Simulation summary

InGaZnO₄ (amorphous, quench rate = 3 K/ps), Zn atom (bonded to 4 O; 3.34 Å from the defect) at interstitial H (charge -1; as H on metal; nearest metals Zn at 1.7 Å, Ga at 1.8 Å, Ga at 3.0 Å, Zn at 3.3 Å and Ga at 3.3 Å) by r2SCAN (remark: such values missed their lab check; a learned potential made the glass; usually not the lowest form at this charge; includes a lasting rearrangement of the glass) → C_Q(⁶⁷Zn) 22.9 MHz, EFG tensor asymmetry 0.63
clean monoclinic ZrO₂(-111) surface, Cl atom (bonded to O of the surface) of reacted Cl2 (split into Cl (on O) and Cl (on Zr)), adsorbed at a surface density of 0.75 × 10¹⁴ per cm² by HSE06 ΔSCF on r²SCAN+rVV10 geometries (remark: not checked against measurements; other products may be lower; less sure, as electrons probably drifted into a level that the hole pulls down) → Cl 2p3/2 binding energy minus that of Cl bonded to Cl in gaseous Cl₂ -2.01 eV
rutile-structured SnO₂(110) after surface fluorination to 9.3 F/nm², reaction Sn(acac)* + F* + Sn(acac)2(g) → Sn(acac)2* + SnF(acac)(g) at a top Sn atom (originally bonded to 5 O and 1 F), 1.29 nm² surface cell by rev-vdW-DF2//r²SCAN+rVV10 (remark: not checked against measurements; a state may be metastable; sensitive to the slab's thickness) → reaction energy of the ligand's uptake 0.82 eV
gas-phase dissociative ionization e⁻ + SnH2Et2 → SnHEt2⁺ + H + 2 e⁻ by PBE0-D3(BJ)//ωB97X-D3(BJ) (remark: not checked against measurements) → thermodynamic threshold (T = 0 K) 9.58 eV